First-principles data

Task: estimate the PBE0-D3(BJ)/SMD//B3LYP-D4 result for the aqueous cleavage of the Si-O bond of Si(OH)3-OH by F⁻ with NH4⁺ (1 M pre-complexed etchant, +3 explicit H2O, associative route) (remark: this method missed its lab check; the change with temperature is unreliable).
Answer: log10 of the Eyring rate per bond in s⁻¹ (80 °C, 1 mol/L of preassociated etchant) 3.0

Q: What does ωB97M-V/C-PCM//B3LYP-D4 give for the aqueous cleavage of the Si-N bond of SiF2-NH in the ring SiF2NH(SiH2NH)2 (a cluster model of silicon nitride) by water (3 additional explicit water molecules, pure water, associative mechanism) (remark: this method missed its lab check; the change with temperature is unreliable; ωB97M-V's Si-N barriers are far below those from measured etch rates)?
A: The log10 of the Eyring rate per bond in s⁻¹ (80 °C, in pure water) is 1.8 and the log10 of the Eyring rate per bond in s⁻¹ (160 °C, in pure water) is 2.0.

Q: What does LC-ωPBE-D3(BJ)/SMD//B3LYP-D4 give for Si–N bond cleavage in Si(NH$_2$)$_3$-NHSi(CH$_3$)$_3$ (a cluster model of SiCN) by HF together with H$_3$O⁺ in aqueous solution (1 M pre-complexed etchant, +3 explicit H2O, associative route) (remark: this method missed its lab check; the change with temperature is unreliable; probably overstates the barrier, as another protonated group would leave first; ωB97M-V's Si-N barriers are far below those from measured etch rates)?
A: The log10 of the Eyring rate per bond in s⁻¹ (80 °C, 1 mol/L of preassociated etchant) is 4.5.

Task: estimate the ωB97M-V/C-PCM//B3LYP-D4 result for the aqueous cleavage of the Hf-N bond of Hf(NH2)3-NHHf(NH2)3 (a cluster model of a nitrogen-rich nitride of Hf) by H3PO4 (3 further explicit waters, etchant at 1 mol/L, a path on which the metal first binds the new group) (remark: this method missed its lab check; the change with temperature is unreliable; another path, with a much lower barrier, may be taken instead; the metal has fewer neighbors than in many solids, so may react far more easily than its film; the metal may hold too few waters; ωB97M-V's barriers on metals are below measured ones; forms with a further bridge, which can be much lower, were left out).
Answer: log10 of the Eyring rate per bond in s⁻¹ (80 °C, 1 mol/L of etchant) 2.5 and log10 of the Eyring rate per bond in s⁻¹ (160 °C, 1 mol/L of etchant) 4.5